Relaxed structures from a DFT study of Nb on Al's site in Al7BN8 (Cm)

They can include metastable forms and reference structures, such as a clean host or a free molecule. Learned potentials proposed many of the starting structures, and made any amorphous part.

A periodic cell (Al104B15N120Nb, charge -3, atomic moments summing to 0.7 μB), relaxed in r2SCAN with forces of up to 0.23 eV/Å left:
240
Lattice="9.7746 -9.1373 5.2844 -9.7746 -9.1373 -5.2844 4.8652 -9.1373 -10.5552" pbc="T T T"
N -1.847 -19.8 -13.164
Al -4.856 -16.735 -13.161
Al -0.038 -13.742 -13.157
Al 0.045 -22.843 -13.14
Al 0.043 -19.78 -13.133
Al 0.032 -16.736 -13.056
B -2.627 -18.313 -12.984
N -1.806 -17.103 -12.711
Al -2.348 -15.206 -12.38
N 0.813 -21.323 -12.293
N -4.232 -15.235 -12.285
N 0.838 -15.213 -12.265
N 0.637 -18.292 -12.219
N 2.99 -21.323 -10.692
N 2.992 -15.224 -10.681
N 3.121 -24.353 -10.564
Al -4.88 -15.224 -10.578
N -1.771 -15.196 -10.554
Al -0.034 -12.177 -10.577
N 3.105 -12.193 -10.563
N -1.928 -12.13 -10.638
Al 0.118 -21.314 -10.535
Al -0.047 -18.276 -10.47
N 3.14 -18.272 -10.535
Al 0.097 -15.221 -10.532
N -1.787 -18.289 -10.016
N 5.397 -25.898 -9.654
Al 2.499 -22.873 -9.658
Al 2.504 -19.774 -9.655
Al 2.493 -16.775 -9.658
Al -2.405 -13.713 -9.665
Al 2.473 -13.675 -9.665
N 0.599 -10.677 -9.657
Al 2.478 -10.693 -9.679
N 5.432 -10.658 -9.681
N 5.486 -22.821 -9.641
N 0.654 -19.808 -9.622
N 5.486 -19.823 -9.637
N -4.284 -16.711 -9.645
Al -2.389 -16.671 -9.581
N 0.643 -16.737 -9.629
N 5.493 -16.727 -9.642
N -4.289 -13.715 -9.645
N 0.597 -13.664 -9.644
N 5.482 -13.731 -9.65
Al 4.974 -22.855 -7.864
Al 0.049 -19.824 -7.871
Al 4.946 -19.774 -7.859
Al 9.814 -19.815 -7.864
Al 4.945 -16.756 -7.866
Al 0.04 -16.726 -7.878
Al 9.828 -16.739 -7.866
Al -4.823 -13.683 -7.868
Al 0.048 -13.705 -7.872
Al 4.943 -13.693 -7.873
N -6.758 -10.8 -7.866
Al -4.846 -10.658 -7.873
Al 4.899 -10.695 -7.9
Al 0.073 -10.64 -7.876
N 3.035 -22.968 -7.81
N 7.908 -19.854 -7.798
N 3.033 -19.666 -7.807
N 3.033 -16.873 -7.814
N 7.913 -16.61 -7.806
N -1.864 -13.797 -7.802
N 7.903 -13.842 -7.797
N 3.025 -13.58 -7.827
N 2.994 -10.799 -7.829
N -1.843 -10.515 -7.804
N 3 -7.473 -7.802
N 7.861 -22.526 -7.691
N -1.873 -16.526 -7.72
N 5.626 -9.181 -7.09
N -4.035 -9.132 -7.056
N 0.656 -21.33 -6.994
Al 2.497 -21.325 -7
N 5.667 -21.286 -7.004
B 7.323 -21.276 -6.98
N 10.397 -21.338 -7.013
N 0.796 -18.272 -7.037
B 2.438 -18.278 -7.023
N 5.532 -18.257 -6.996
N 10.571 -18.274 -7.026
Al 7.374 -18.245 -6.982
N -4.086 -15.212 -7.016
B -2.436 -15.22 -6.983
N 0.643 -15.215 -7.005
Al 2.481 -15.224 -7.015
N 5.696 -15.224 -7.027
B 7.335 -15.216 -7.015
N 10.417 -15.225 -7.006
B -7.328 -12.182 -7.017
N -4.244 -12.163 -7.001
Al -2.4 -12.159 -6.991
N 0.805 -12.176 -7.031
B 2.436 -12.17 -7.026
N 5.52 -12.187 -7.007
Al 7.367 -12.186 -6.973
B -2.425 -9.131 -7.028
N 0.661 -9.135 -6.997
Al 2.511 -9.137 -6.987
N 2.963 -18.276 -5.432
N 12.727 -18.276 -5.424
N -1.926 -15.201 -5.373
N 7.867 -15.226 -5.405
N -6.819 -12.177 -5.445
N 2.97 -12.171 -5.442
N -6.53 -9.235 -5.445
N -1.909 -9.129 -5.402
N 2.982 -6.091 -5.41
N 3.12 -21.324 -5.272
Al 4.997 -21.307 -5.259
Al 0.101 -18.276 -5.283
Al 4.866 -18.262 -5.285
N 8.012 -18.253 -5.254
Al 9.891 -18.266 -5.264
Al -0.028 -15.216 -5.293
N 3.126 -15.221 -5.298
Al 5.003 -15.224 -5.27
Al 9.768 -15.225 -5.283
Al -4.925 -12.157 -5.284
N -1.752 -12.17 -5.267
Al 0.122 -12.17 -5.275
Al 4.874 -12.187 -5.287
Al -4.712 -9.18 -5.304
Al -0.008 -9.13 -5.283
N 3.171 -9.141 -5.267
Al 5.099 -9.148 -5.283
Al 0.114 -6.103 -5.259
N 8.01 -12.187 -5.237
N -1.768 -6.112 -5.244
N 0.593 -19.821 -4.38
Al 2.473 -19.833 -4.4
N 5.481 -19.754 -4.361
Al 7.365 -19.737 -4.355
Al -2.404 -16.781 -4.386
N 5.496 -16.766 -4.369
Al 7.376 -16.767 -4.366
N 0.589 -16.726 -4.395
Al 2.471 -16.715 -4.424
N 10.39 -16.722 -4.366
Al 12.284 -16.71 -4.381
N -4.296 -13.665 -4.368
N 0.604 -13.719 -4.39
Al 2.484 -13.717 -4.423
N 5.502 -13.688 -4.367
Al 7.38 -13.684 -4.359
N 10.384 -13.734 -4.358
Al -2.411 -13.65 -4.37
N -4.239 -10.696 -4.353
Al -2.379 -10.687 -4.362
N 0.621 -10.629 -4.367
Al 2.513 -10.623 -4.375
Al -7.32 -10.532 -4.393
Al 2.52 -7.652 -4.381
Al -2.442 -7.593 -4.358
N 0.629 -7.643 -4.364
N 0.612 -4.554 -4.369
Al 2.495 -4.544 -4.382
N 5.483 -10.714 -4.345
N -4.346 -7.633 -4.344
Al 7.375 -10.738 -4.243
Nb -7.062 -7.617 -4.139
Al 0.055 -16.761 -2.609
Al 9.857 -16.759 -2.585
Al 4.94 -16.733 -2.587
N 3.026 -16.632 -2.621
N 3.041 -13.78 -2.634
Al 0.065 -13.687 -2.609
Al 4.947 -13.726 -2.585
Al 9.838 -13.699 -2.58
Al 0.085 -10.675 -2.584
Al 4.947 -10.663 -2.573
Al 0.068 -7.611 -2.591
Al 4.96 -7.62 -2.59
Al 0.07 -4.588 -2.595
N -1.862 -16.88 -2.545
N 7.938 -16.871 -2.526
N -1.852 -13.566 -2.539
N 7.925 -13.612 -2.51
N -1.83 -10.78 -2.525
N 3.032 -10.538 -2.513
N 3.044 -7.743 -2.526
N -1.852 -7.503 -2.528
N -1.837 -4.704 -2.525
N 3.034 -4.455 -2.54
N 7.909 -10.885 -2.413
Al 2.49 -18.264 -1.78
N 0.781 -15.224 -1.806
B 2.459 -15.221 -1.814
N 0.81 -3.052 -1.767
N 0.648 -18.271 -1.745
Al -2.378 -15.221 -1.724
N 5.537 -15.238 -1.702
Al 7.373 -15.24 -1.691
N 10.583 -15.226 -1.73
B 12.22 -15.231 -1.723
B -2.423 -12.184 -1.722
N 0.666 -12.188 -1.729
Al 2.51 -12.217 -1.692
N 5.693 -12.2 -1.721
B 7.342 -12.189 -1.677
Al -2.396 -9.146 -1.693
N 0.826 -9.138 -1.744
B 2.458 -9.149 -1.723
N 5.547 -9.139 -1.733
Al 7.394 -9.135 -1.748
B -2.428 -6.082 -1.71
N 0.663 -6.099 -1.729
Al 2.505 -6.096 -1.715
Al -2.408 -3.06 -1.729
N 2.966 -15.157 -0.406
N 7.866 -12.211 -0.081
N 2.983 -9.148 -0.128
Al 0.001 -18.264 -0.013
Al 0.165 -15.22 -0.009
Al 4.807 -15.216 0.031
Al 0.029 -12.198 -0.002
Al 4.985 -12.202 0.03
Al 9.758 -12.194 0.001
Al 0.145 -9.142 0.016
Al 4.883 -9.143 -0.014
N 8.001 -9.138 0.007
Al 0.012 -6.093 -0.009
N 3.126 -6.087 0.018
Al 5.002 -6.079 0.017
Al 0.12 -3.057 -0.012
N 3.119 -12.235 0.05
Al 7.363 -13.755 0.929
N 5.503 -13.727 0.924
Al 2.504 -10.727 0.919
N 5.491 -10.638 0.91
Al 7.371 -10.636 0.901
Al 2.506 -7.587 0.905
N 5.487 -7.636 0.906
Al 2.497 -4.575 0.9
Al 2.536 -13.852 0.984
Al 9.834 -10.649 2.688
N 7.917 -10.541 2.745
B 7.336 -9.138 3.55

A periodic cell (Al104B15N120Nb, charge -1, atomic moments summing to 0.7 μB), relaxed in r2SCAN:
240
Lattice="9.7746 -9.1373 5.2844 -9.7746 -9.1373 -5.2844 4.8652 -9.1373 -10.5552" pbc="T T T"
Al 0.059 -22.847 -13.138
Al 0.054 -19.778 -13.135
N -1.861 -19.714 -13.08
Al -4.834 -16.721 -13.107
Al 0.056 -16.704 -13.093
Al -0.002 -13.695 -13.145
N -1.839 -17.027 -12.834
Al -2.355 -15.152 -12.376
N 0.808 -21.314 -12.291
N 0.644 -18.263 -12.271
N -4.226 -15.208 -12.269
N 0.828 -15.195 -12.272
B -2.45 -18.33 -12.206
N 2.972 -21.313 -10.681
N 2.973 -15.217 -10.674
N -1.931 -18.324 -10.613
Al -0.03 -18.275 -10.555
Al -4.887 -15.214 -10.562
N -1.77 -15.203 -10.572
Al -0.027 -12.164 -10.56
N -1.922 -12.132 -10.633
N 3.13 -24.357 -10.542
Al 0.116 -21.316 -10.534
N 3.123 -18.264 -10.538
Al 0.1 -15.209 -10.534
N 3.124 -12.171 -10.539
Al 2.486 -19.759 -9.651
Al 2.474 -16.774 -9.655
Al -2.401 -16.705 -9.677
Al -2.402 -13.718 -9.665
Al 2.478 -13.66 -9.652
Al 2.485 -10.679 -9.652
N 5.453 -25.901 -9.611
Al 2.496 -22.869 -9.645
N 5.49 -22.804 -9.628
N 0.605 -19.769 -9.638
N 5.481 -19.811 -9.632
N 0.591 -16.767 -9.646
N -4.284 -16.719 -9.643
N 5.486 -16.718 -9.637
N -4.285 -13.714 -9.639
N 0.599 -13.663 -9.638
N 5.486 -13.723 -9.637
N 0.608 -10.668 -9.639
N 5.49 -10.629 -9.634
Al 4.965 -22.834 -7.851
Al 0.064 -19.806 -7.861
Al 4.943 -19.765 -7.854
Al 9.823 -19.796 -7.852
Al 0.055 -16.731 -7.868
Al 4.94 -16.749 -7.862
Al 9.832 -16.731 -7.853
Al -4.82 -13.685 -7.866
Al 0.056 -13.704 -7.865
Al 4.943 -13.687 -7.861
Al -4.83 -10.661 -7.866
Al 4.947 -10.667 -7.853
Al 0.065 -10.634 -7.864
N 3.034 -22.963 -7.798
N 7.913 -19.848 -7.789
N 3.024 -19.66 -7.806
N 3.022 -16.866 -7.815
N -1.861 -16.614 -7.814
N 7.914 -16.603 -7.796
N -1.859 -13.821 -7.808
N 7.915 -13.835 -7.799
N 3.026 -13.57 -7.81
N -6.745 -10.798 -7.832
N 3.028 -10.775 -7.806
N -1.851 -10.515 -7.795
N 3.025 -7.483 -7.789
N 7.887 -22.516 -7.696
N 0.655 -21.314 -6.995
Al 2.498 -21.315 -6.989
N 5.676 -21.277 -6.998
B 7.335 -21.26 -6.974
N 10.412 -21.312 -6.992
N 0.806 -18.266 -7.025
B 2.442 -18.272 -7.01
N 10.585 -18.262 -7.009
N 5.529 -18.249 -6.992
Al 7.372 -18.238 -6.973
N -4.073 -15.22 -7.022
B -2.441 -15.22 -7.011
N 0.644 -15.219 -7.006
Al 2.485 -15.22 -7.002
N 5.697 -15.218 -7.019
B 7.335 -15.221 -7.005
N 10.423 -15.221 -6.99
B -7.321 -12.182 -7.016
N -4.235 -12.171 -7.001
Al -2.394 -12.17 -6.992
N 0.81 -12.17 -7.022
B 2.443 -12.167 -7.007
N 5.532 -12.182 -6.991
Al 7.375 -12.2 -6.975
N 5.68 -9.152 -6.987
N -4.052 -9.128 -7.038
B -2.434 -9.127 -7.011
N 0.65 -9.128 -6.989
Al 2.492 -9.133 -6.976
N 2.968 -18.271 -5.423
N 12.75 -18.265 -5.398
N -1.916 -15.222 -5.407
N 7.866 -15.22 -5.397
N -6.791 -12.195 -5.413
N 2.968 -12.169 -5.419
N -1.922 -9.124 -5.393
N 2.979 -6.086 -5.398
N 3.124 -21.316 -5.261
Al 5.003 -21.301 -5.253
Al 0.116 -18.267 -5.267
Al 4.87 -18.257 -5.279
Al 9.892 -18.26 -5.252
Al -0.018 -15.221 -5.29
N 3.126 -15.22 -5.281
Al 5.004 -15.219 -5.263
Al 9.766 -15.221 -5.272
Al -4.894 -12.181 -5.283
N -1.757 -12.175 -5.265
Al 0.118 -12.171 -5.266
Al 4.868 -12.182 -5.277
N -6.584 -9.216 -5.347
Al -4.73 -9.166 -5.288
Al -9.76 -9.13 -5.282
Al -0.018 -9.125 -5.274
Al 0.113 -6.086 -5.254
N 8.014 -18.25 -5.246
N 8.012 -12.189 -5.246
N 3.122 -9.134 -5.246
Al 4.998 -9.14 -5.238
N 0.605 -19.812 -4.364
Al 2.485 -19.825 -4.383
N 5.483 -19.749 -4.353
Al -2.397 -16.778 -4.373
N 5.498 -16.761 -4.362
Al 7.376 -16.765 -4.36
N 0.602 -16.719 -4.375
Al 2.484 -16.717 -4.4
N 10.39 -16.715 -4.351
Al 12.275 -16.709 -4.361
N -4.276 -13.678 -4.364
Al -2.395 -13.666 -4.374
N 0.599 -13.722 -4.376
Al 2.48 -13.722 -4.404
N 5.496 -13.677 -4.361
Al 7.375 -13.677 -4.359
N 10.384 -13.725 -4.351
N -4.262 -10.694 -4.356
Al -2.387 -10.689 -4.362
Al -7.271 -10.641 -4.383
N 0.602 -10.627 -4.359
Al 2.485 -10.626 -4.358
N -4.344 -7.604 -4.362
Al -2.43 -7.575 -4.364
N 0.609 -7.631 -4.357
Al 2.49 -7.638 -4.365
N 0.608 -4.537 -4.359
Al 2.492 -4.532 -4.371
Al 7.367 -19.735 -4.349
N 5.477 -10.694 -4.342
Al 7.36 -10.717 -4.331
Nb -7.09 -7.507 -4.205
Al 0.071 -16.752 -2.591
Al 9.847 -16.752 -2.574
Al 4.95 -16.727 -2.584
N 3.039 -16.647 -2.586
N 3.033 -13.797 -2.597
Al 0.067 -13.684 -2.591
Al 4.949 -13.713 -2.583
Al 9.843 -13.688 -2.574
Al 0.075 -10.669 -2.575
Al 4.943 -10.649 -2.565
Al 0.063 -7.597 -2.582
Al 4.956 -7.619 -2.582
Al 0.074 -4.572 -2.579
N -1.846 -16.87 -2.532
N 7.931 -16.863 -2.517
N -1.849 -13.57 -2.531
N 7.925 -13.577 -2.515
N -1.842 -10.778 -2.522
N 7.919 -10.791 -2.502
N 3.028 -10.536 -2.509
N 3.039 -7.735 -2.522
N -1.857 -7.481 -2.529
N -1.836 -4.682 -2.519
N 3.036 -4.445 -2.526
N 0.806 -15.217 -1.765
B 2.461 -15.193 -1.795
N 0.658 -18.263 -1.721
Al 2.498 -18.277 -1.745
Al -2.374 -15.221 -1.709
N 5.546 -15.221 -1.711
Al 7.381 -15.22 -1.697
N 10.587 -15.219 -1.725
B 12.223 -15.219 -1.708
B -2.427 -12.177 -1.719
N 0.659 -12.181 -1.717
Al 2.501 -12.201 -1.682
N 5.702 -12.18 -1.727
B 7.336 -12.177 -1.704
Al -2.385 -9.131 -1.706
N 0.819 -9.13 -1.738
B 2.453 -9.139 -1.715
N 5.539 -9.132 -1.715
Al 7.38 -9.129 -1.708
B -2.428 -6.066 -1.712
N 0.659 -6.087 -1.718
Al 2.5 -6.091 -1.706
Al -2.392 -3.037 -1.709
N 0.823 -3.038 -1.741
N 3.011 -15.13 -0.362
N 7.871 -12.177 -0.115
N 2.978 -9.139 -0.121
Al 0.153 -15.205 0.024
Al 4.866 -15.178 0.02
N 8.005 -15.226 0.037
Al 0.017 -12.181 0.008
Al 4.996 -12.175 0.032
Al 9.766 -12.176 0.004
Al 0.136 -9.131 0.022
Al 4.876 -9.133 0.003
N 8.015 -9.13 0.019
Al 0.002 -6.084 0.001
N 3.137 -6.092 0.02
Al 5.013 -6.087 0.02
Al 0.134 -3.038 0.017
N 3.127 -12.211 0.052
N 5.516 -13.699 0.932
Al 7.381 -13.723 0.926
Al 2.5 -10.707 0.928
N 5.499 -10.623 0.922
Al 7.378 -10.622 0.913
Al 2.501 -7.583 0.913
N 5.497 -7.633 0.921
Al 2.501 -4.601 0.911
Al 2.541 -13.785 0.996
Al 9.844 -10.639 2.701
N 7.929 -10.527 2.756
B 7.347 -9.127 3.561

A periodic cell (Al104B15N120Nb, charge +1, atomic moments summing to 0.7 μB), relaxed in r2SCAN with forces of up to 0.14 eV/Å left:
240
Lattice="9.7746 -9.1373 5.2844 -9.7746 -9.1373 -5.2844 4.8652 -9.1373 -10.5552" pbc="T T T"
Al 0.059 -22.855 -13.135
Al 0.065 -19.792 -13.128
N -1.858 -19.677 -13.073
Al 0.104 -16.751 -13.088
Al -4.846 -16.734 -13.097
Al 0.063 -13.686 -13.132
N -1.834 -16.924 -12.932
N 0.81 -21.323 -12.287
N 0.652 -18.283 -12.259
N -4.226 -15.224 -12.267
N 0.811 -15.212 -12.278
B -2.45 -18.316 -12.214
Al -2.389 -15.192 -12.219
N 2.972 -21.322 -10.674
N 2.968 -15.225 -10.674
N -1.915 -12.179 -10.677
N -1.92 -18.297 -10.645
Al 4.868 -15.224 -10.551
Al -0.015 -12.178 -10.554
N 3.124 -24.363 -10.534
Al 0.118 -21.322 -10.531
Al -0.016 -18.282 -10.541
N 3.127 -18.272 -10.529
Al -4.899 -15.224 -10.548
N -1.755 -15.222 -10.507
Al 0.122 -15.222 -10.516
N 3.129 -12.174 -10.531
N 5.476 -25.887 -9.618
Al 2.48 -22.873 -9.641
N 5.502 -22.811 -9.633
N 0.607 -19.777 -9.63
Al 2.487 -19.765 -9.642
N 5.49 -19.819 -9.633
N 0.601 -16.778 -9.634
Al 2.484 -16.783 -9.642
N -4.28 -16.725 -9.636
Al -2.4 -16.722 -9.631
N 5.486 -16.722 -9.635
N -4.278 -13.727 -9.636
Al -2.398 -13.727 -9.629
N 0.607 -13.671 -9.632
Al 2.487 -13.666 -9.643
N 5.488 -13.726 -9.633
N 0.603 -10.68 -9.636
Al 2.481 -10.688 -9.643
N 5.498 -10.622 -9.632
Al 4.953 -22.851 -7.853
Al 0.068 -19.811 -7.853
Al 4.949 -19.782 -7.855
Al 4.948 -16.761 -7.857
Al 0.066 -16.739 -7.854
Al 9.832 -16.738 -7.852
Al -4.817 -13.693 -7.859
Al 0.068 -13.713 -7.854
Al 4.949 -13.694 -7.854
Al -4.813 -10.677 -7.872
Al 4.949 -10.673 -7.85
Al 0.068 -10.645 -7.859
N 3.037 -22.97 -7.799
N 7.921 -22.712 -7.791
N 7.915 -19.919 -7.796
Al 9.834 -19.803 -7.85
N 3.033 -19.673 -7.8
N 3.031 -16.876 -7.801
N -1.851 -16.625 -7.793
N 7.915 -16.626 -7.798
N -1.849 -13.827 -7.793
N 7.916 -13.833 -7.798
N 3.032 -13.576 -7.801
N -6.73 -10.795 -7.82
N 3.035 -10.778 -7.802
N -1.848 -10.532 -7.802
N 3.029 -7.49 -7.796
N 0.656 -21.321 -6.99
Al 2.496 -21.32 -6.984
N 5.703 -21.317 -7.012
B 7.33 -21.305 -6.986
N 10.423 -21.313 -6.985
N 0.818 -18.274 -7.015
B 2.448 -18.274 -7
N 5.539 -18.271 -6.994
Al 7.379 -18.271 -6.979
N 10.586 -18.27 -7.007
N -4.068 -15.226 -7.016
B -2.437 -15.228 -6.994
N 0.655 -15.226 -6.995
Al 2.495 -15.227 -6.988
N 5.703 -15.228 -7.016
B 7.332 -15.23 -6.995
N 10.419 -15.228 -6.987
B -7.317 -12.192 -7.009
N -4.227 -12.179 -6.997
Al -2.386 -12.18 -6.981
N 0.819 -12.178 -7.017
B 2.448 -12.178 -7.001
N 5.54 -12.183 -6.992
Al 7.38 -12.195 -6.972
N -4.053 -9.135 -7.046
B -2.427 -9.134 -7.017
N 0.647 -9.135 -6.986
Al 2.486 -9.14 -6.976
N 5.697 -9.142 -6.996
N 2.977 -18.275 -5.404
N 12.746 -18.267 -5.388
N -1.907 -15.227 -5.398
N 7.86 -15.23 -5.397
N -6.783 -12.196 -5.408
N 2.975 -12.174 -5.408
N -1.933 -9.131 -5.396
N 2.976 -6.09 -5.399
N 3.133 -21.325 -5.259
Al 5.01 -21.319 -5.256
Al 0.126 -18.273 -5.258
Al 4.877 -18.273 -5.28
N 8.017 -18.271 -5.254
Al 9.892 -18.27 -5.251
Al -0.009 -15.227 -5.28
N 3.133 -15.225 -5.264
Al 5.01 -15.225 -5.261
Al 9.759 -15.227 -5.272
Al -4.882 -12.191 -5.28
N -1.747 -12.184 -5.258
Al 0.129 -12.179 -5.26
Al 4.874 -12.183 -5.277
N -6.555 -9.219 -5.315
Al -4.668 -9.173 -5.286
Al -0.02 -9.131 -5.273
N 3.127 -9.133 -5.253
Al 0.116 -6.09 -5.254
N 8.016 -12.186 -5.247
Al 5.002 -9.14 -5.238
N 0.614 -19.819 -4.356
Al 2.494 -19.833 -4.38
N 5.497 -19.77 -4.361
Al 7.378 -19.759 -4.364
Al -2.39 -16.782 -4.367
N 5.497 -16.774 -4.363
Al 7.378 -16.782 -4.366
N 0.614 -16.724 -4.361
Al 2.494 -16.718 -4.384
Al 12.252 -16.715 -4.358
N -4.269 -13.683 -4.358
Al -2.389 -13.673 -4.368
N 0.61 -13.728 -4.366
Al 2.49 -13.728 -4.39
N 5.499 -13.679 -4.361
Al 7.379 -13.679 -4.362
Al -7.269 -10.675 -4.365
Al -2.374 -10.704 -4.355
N 5.49 -10.691 -4.35
N 0.605 -10.629 -4.359
Al 2.488 -10.625 -4.366
N -4.343 -7.59 -4.357
Al -2.405 -7.575 -4.361
N 0.604 -7.636 -4.356
Al 2.487 -7.643 -4.363
N 0.607 -4.543 -4.357
Al 2.49 -4.536 -4.366
N 10.377 -16.723 -4.349
N 10.378 -13.732 -4.348
N -4.254 -10.702 -4.349
Al 7.371 -10.708 -4.341
Nb -7.143 -7.602 -4.331
Al 0.074 -16.759 -2.586
Al 9.843 -16.76 -2.571
Al 4.961 -16.734 -2.589
N 3.037 -13.815 -2.555
Al 0.069 -13.681 -2.591
Al 4.959 -13.709 -2.589
Al 9.841 -13.692 -2.571
Al 0.079 -10.667 -2.577
Al 4.954 -10.645 -2.574
Al 0.067 -7.6 -2.58
Al 4.956 -7.623 -2.573
Al 0.076 -4.577 -2.577
N -1.84 -16.874 -2.521
N 7.927 -16.874 -2.519
N 3.04 -16.623 -2.535
N -1.844 -13.578 -2.521
N 7.925 -13.577 -2.515
N -1.837 -10.786 -2.515
N 7.924 -10.788 -2.506
N 3.038 -10.527 -2.523
N 3.038 -7.737 -2.52
N -1.861 -7.486 -2.522
N -1.841 -4.688 -2.516
N 3.039 -4.444 -2.521
Al 2.506 -18.29 -1.752
N 0.822 -15.218 -1.752
B 2.45 -15.194 -1.789
N 0.672 -18.266 -1.709
Al -2.383 -15.227 -1.708
N 5.551 -15.223 -1.724
Al 7.393 -15.224 -1.706
N 10.589 -15.226 -1.724
B 12.218 -15.224 -1.707
B -2.425 -12.185 -1.716
N 0.664 -12.18 -1.716
Al 2.503 -12.174 -1.711
N 5.707 -12.182 -1.734
B 7.34 -12.179 -1.711
Al -2.372 -9.144 -1.696
N 0.821 -9.131 -1.736
B 2.453 -9.131 -1.72
N 5.543 -9.135 -1.71
Al 7.385 -9.137 -1.694
B -2.422 -6.078 -1.71
N 0.657 -6.091 -1.715
Al 2.499 -6.091 -1.702
Al -2.377 -3.037 -1.701
N 0.829 -3.041 -1.735
N 3.002 -15.145 -0.231
N 7.868 -12.178 -0.113
N 2.985 -9.13 -0.123
Al 0.119 -15.189 0.003
Al 4.922 -15.185 -0.009
N 8.004 -15.227 0.031
Al 0.004 -12.174 0
N 3.149 -12.162 0.015
Al 5.027 -12.167 0.024
Al 9.767 -12.18 0.009
Al 0.138 -9.134 0.024
Al 4.885 -9.132 0.006
N 8.025 -9.135 0.03
N 3.143 -6.094 0.02
Al 5.019 -6.092 0.027
Al 0.138 -3.042 0.022
Al -0.005 -0.007 -0.005
N 5.51 -13.714 0.931
Al 7.394 -13.725 0.924
Al 2.513 -13.627 0.923
Al 2.504 -10.677 0.912
N 5.507 -10.626 0.928
Al 7.388 -10.622 0.922
Al 2.502 -7.58 0.914
N 5.505 -7.638 0.926
Al 2.503 -4.611 0.915
Al 9.85 -10.646 2.706
N 7.937 -10.527 2.767
B 7.348 -9.131 3.564

A periodic cell (Al41B6N48Nb, charge -3, atomic moments summing to 0.7 μB), relaxed in r2SCAN with forces of up to 0.31 eV/Å left:
96
Lattice="9.7657 0 0.0055 4.8829 -9.1373 0.0027 -0.0177 0 -10.5579" pbc="T T T"
Al 4.909 -9.133 -10.537
Al 5.03 -6.095 -10.484
N 12.89 -6.105 -10.525
Al 9.716 -6.046 -10.518
N 7.992 -3.071 -10.475
Al 9.86 -3.063 -10.511
Al 4.876 -3.04 -10.534
Al 2.486 -1.519 -9.666
N 5.453 -7.647 -9.644
N 10.366 -7.633 -9.633
Al 12.272 -7.603 -9.624
Al 2.517 -4.61 -9.632
N 10.426 -4.569 -9.626
N 5.457 -4.522 -9.615
N 5.523 -1.556 -9.615
Al 7.395 -1.568 -9.602
N 10.377 -1.515 -9.63
Nb 7.749 -7.446 -9.542
Al 7.376 -4.686 -9.491
Al 5.01 -7.594 -7.873
Al 9.745 -4.618 -7.883
Al 4.945 -1.489 -7.851
Al 9.822 -7.569 -7.813
N 12.823 -7.469 -7.771
N 3.058 -4.715 -7.782
Al 4.975 -4.567 -7.833
N 7.935 -1.567 -7.77
N 3.041 -1.486 -7.831
Al 9.844 -1.542 -7.845
N 7.877 -4.205 -7.669
N 7.966 -7.923 -7.535
Al 7.422 -6.069 -7.2
N 10.445 -9.126 -6.977
Al 12.276 -9.094 -6.956
N 5.551 -6.08 -6.976
N 10.642 -6.072 -6.982
B 12.244 -6.082 -6.988
Al 2.484 -3.087 -6.993
N 10.411 -3.077 -6.992
N 5.68 -2.996 -6.982
B 7.345 -2.967 -6.958
N 0.814 -0.024 -6.995
B 2.47 -0.049 -6.941
N 12.786 -6.087 -5.367
N 2.974 -0.118 -5.411
Al 9.754 -9.128 -5.269
Al 4.913 -6.089 -5.276
N 8.012 -6.085 -5.321
Al 9.884 -6.095 -5.26
N 3.112 -3.08 -5.255
Al 9.749 -3.053 -5.278
Al 4.986 -3.024 -5.252
N 7.854 -2.983 -5.345
N 12.914 -9.13 -5.221
Al 0.137 -0.008 -5.247
Al 7.421 -7.647 -4.461
N 5.527 -7.59 -4.361
N 10.445 -7.629 -4.385
Al 2.48 -4.562 -4.359
N 5.484 -4.571 -4.36
Al 7.361 -4.59 -4.443
Al 12.302 -7.628 -4.348
N 10.363 -4.549 -4.337
Al 2.487 -1.598 -4.347
N 10.373 -1.564 -4.34
N 5.486 -1.487 -4.332
Al 7.37 -1.468 -4.323
N 8.081 -7.947 -2.796
Al 9.86 -7.671 -2.609
Al 5.042 -7.606 -2.567
N 7.875 -4.581 -2.606
Al 9.812 -4.612 -2.555
Al 4.915 -4.509 -2.592
Al 4.928 -1.514 -2.562
Al 9.853 -1.525 -2.558
N 12.871 -7.734 -2.507
N 3.021 -4.485 -2.52
N 3.016 -1.79 -2.524
N 7.948 -1.382 -2.49
Al 2.527 -0.108 -1.753
N 10.421 -6.135 -1.718
Al 12.263 -6.124 -1.685
N 5.705 -5.997 -1.742
B 2.462 -3.084 -1.719
N 10.569 -3.076 -1.717
N 5.541 -3.022 -1.705
N 0.682 -0.011 -1.714
N 5.785 -0.019 -1.735
B 7.381 -0.019 -1.694
B 7.211 -5.605 -1.634
Al 7.385 -2.992 -1.648
N 7.905 -5.828 -0.425
N 3 -3.086 -0.128
N 3.209 -0.148 -0.078
N 7.9 -0.02 -0.108
Al 5.057 -0.038 0.002
